LiNbO3-type TaLiO3, Sr(Li) center, in the growth that favours it most, with chemical potentials relative to the elements of -2.71 eV for Sr and -1.27 eV for Li; r²SCAN with HSE06 band edges (remark: not checked against measurements); formation energy (charge +1, Fermi level at VBM): -2.64 eV; formation energy ΔE_f with the Fermi level at the center of the bandgap: 0.08 eV
zinc-blende InSb in F-43m, interstitial Co, in the growth that favours it most, with chemical potentials relative to the elements of 0 eV for Co; r²SCAN+rVV10 with HSE06 band edges (remark: an unsure finite-size correction; a lower state may be missing; not converged with the cell's size; not checked against measurements); formation energy (charge +2, Fermi level at VBM): 1.58 eV
2H-MoSe2 in P63/mmc, Gd on Mo's site, with chemical potentials relative to the elements of 0 eV for Gd and 0 eV for Mo; r²SCAN+rVV10 with HSE06 band edges (remark: the guest's 4f shell is frozen; not checked against measurements); formation energy (charge +1, Fermi level at VBM): 0.45 eV; formation energy (charge 0, Fermi level at VBM): 0.33 eV; formation energy (charge -1, Fermi level at VBM): 0.67 eV; formation energy (charge -2, Fermi level at VBM): 1.42 eV; formation energy (charge -3, Fermi level at VBM): 2.67 eV; formation energy ΔE_f with the Fermi level at the center of the bandgap: -0.03 eV
InAl3As4 in P-43m, Cd on In's site, an ordered alloy, in the growth that favours it most, with chemical potentials relative to the elements of -0.23 eV for Cd and -0.68 eV for In; r²SCAN with HSE06 band edges (remark: not checked against measurements); formation energy (charge 0, Fermi level at VBM): 1.04 eV; formation energy (charge -1, Fermi level at VBM): 1.22 eV; formation energy ΔE_f with the Fermi level at the center of the bandgap: 0.15 eV
luzonite Ga0.75Al0.25As, P(Ga) center, an ordered alloy, in the growth that favours it most, with chemical potentials relative to the elements of -0.24 eV for P and -0.9 eV for Ga; r²SCAN with HSE06 band edges (remark: not checked against measurements); formation energy (charge +2, Fermi level at VBM): 0.61 eV; formation energy (charge +1, Fermi level at VBM): 1.24 eV; formation energy (charge 0, Fermi level at VBM): 2.23 eV; formation energy (charge -1, Fermi level at VBM): 3.80 eV; formation energy ΔE_f with the Fermi level at the center of the bandgap: 2.07 eV
cubic La2O3 in Ia-3, P(i) center, in the growth that favours it most, with chemical potentials relative to the elements of -0.62 eV for P; r²SCAN with HSE06 band edges (remark: a lower state may be missing; not checked against measurements); formation energy (charge +3, Fermi level at VBM): -6.34 eV; formation energy (charge +2, Fermi level at VBM): -2.63 eV; formation energy (charge +1, Fermi level at VBM): -0.12 eV; formation energy (charge 0, Fermi level at VBM): 3.48 eV; formation energy (charge -1, Fermi level at VBM): 6.35 eV; formation energy (charge -2, Fermi level at VBM): 10.24 eV
cubic diamond (C), Zn(i) center, in the growth that favours it most, with chemical potentials relative to the elements of 0 eV for Zn; r²SCAN with HSE06 band edges (remark: a lower state may be missing; an unsure finite-size correction; not checked against measurements); formation energy (charge +2, Fermi level at VBM): 15.84 eV
quartz-type GeO2, Pt(Ge) center, with the pure elements as reservoirs; hybrid DFT (HSE06) (remark: not converged with the cell's size; a hybrid suits this metal reservoir poorly; not checked against measurements); formation energy (charge +4, Fermi level at VBM): 3.21 eV